Simulation summary

* Nb/N co-doped CaTiO3 perovskite (1 Nb replacing Ti and 1 N replacing O per 8 f.u.), 0 K clamped monodomain response, lowest-energy atomic arrangement found, zero-stress geometry in P1, axes a_pc ≤ b_pc ≤ c_pc: LDA (remark: the same calculation in r2SCAN+rVV10 missed its lab check; functionals disagree on how polar it is; the cell is polar, so this may be a frozen ferroelectric's response; r2SCAN+rVV10 overestimates undoped CaTiO3's permittivity) a-axis large-signal dielectric constant κ for a ±1 MV/cm field swing 127, polarization change ΔP along a under 1 MV/cm applied in the dielectrically stiffer sense 9.25 μC cm⁻², capacitive energy density at an a-axis electric field of 1 MV/cm with the stiffer polarity 4.17 J/cm³, electric-field-induced polarisation at 1 MV/cm along the softer of the ±a directions 13.05 μC cm⁻², energy stored per unit volume at 1 MV/cm along a, in the more easily polarised sense 6.41 J/cm³
* anatase-type TiO2 with Ti-site co-doping by 1 In and 1 V per 8 formula units, lowest arrangement found, stress-free, space group Cmm2, the ideal anatase cell's axes a ≤ b, single domain at 0 K and fixed strain: r2SCAN+rVV10 with PBEsol's Born charges and ε∞ (remark: this method missed its lab check; the cell is polar, so this may be a frozen ferroelectric's response) a-axis large-signal dielectric constant κ for a ±1 MV/cm field swing 80.7, field-induced polarization along a at 1 MV/cm 7.06 μC cm⁻², a-axis stored energy density U at 1 MV/cm 3.03 J/cm³